HSE06-D3(BJ)//r²SCAN+rVV10 gives the etch step (*Si)3Si• + Cl2(g) → (*Si)3SiCl + Cl(g) (the dangling bond taking Cl from Cl2) on Si(111) with a monolayer of H (one on each outermost Si atom) (simulation cell of 1.15 nm²) (remark: this method missed its lab check on barriers; no saddle was found; other bonds change too; semilocal DFT tends to lower or remove radicals' barriers; the barrier from the intact adsorbed state is unknown) an effective barrier (largest energy rise from an earlier to a later state along the pathway, including desorption) of 1.55 eV.

rev-vdW-DF2 predicts that out-diffusion of oxygen at the (0001) face of ruthenium (O areal density 1.7 nm⁻², from the energetically preferred site 2.15–4.3 Å below the surface to that in the top 2.15 Å) has an overall electronic energy barrier (w/o ZPVE) of 1.97 eV, a zero-point energy correction to the barrier of -0.03 eV and a prefactor of the rate constant at 300 °C of 9e+12 s⁻¹.

HSE06-D3(BJ)//r²SCAN+rVV10 with a ωB97M-V cluster correction predicts that the etch step (*NH)(*O)2SiF + HF(g) + NH3(g) → (*NH)(*O)SiF2 + *OH + NH3(g) (HF breaking the Si-O back bond, with NH3 as the proton's relay; NH in place of one of the site's O neighbours) on single-silanol-terminated (101) surface of α-cristobalite SiO₂ with a hydroxyl density of 4.9 nm⁻² (simulation cell of 1.63 nm²) (remark: r2SCAN+rVV10 missed its lab check on barriers; a barrierless path may exist; a better way to the gas may need less; a lower adsorbed state, with the proton already passed, may exist; the saddle may be that of another motion) has an effective barrier (largest energy rise from an earlier to a later state along the pathway, including desorption) of 1.54 eV.

HSE06-D3(BJ)//r²SCAN+rVV10 predicts that the ligand transfer F* + NbCl5 → Cl* + NbFCl4, which hands Cl to a top Hf atom (originally bonded to 5 F and 1 O) on a-HfO₂ surface, F surface density 6.7 nm⁻² (surface area of 1.19 nm² per cell) (remark: r2SCAN+rVV10 missed its lab check on barriers; a higher saddle may lie on the way; a lower path may exist; one patch of a glass that a learned potential made; the barrier may be largely the molecule's release from another site; the ligand ends on another atom; the surface is metastable, as it has a lower form) has an overall activation energy with desorption included, taken as the largest climb from any state to a later one of 1.66 eV.

BEEF-vdW on rescaled rev-vdW-DF2 geometries predicts that outward diffusion of N at the Ir(111) surface (the most weakly bound atom of an adsorbed layer of 5.2 N atoms/nm² (3 per cell), with the others left on the surface, from its most stable site up to 2.15 Å deep to that on the surface) (remark: not checked against measurements) has an overall electronic energy barrier (w/o ZPVE) of 0.48 eV.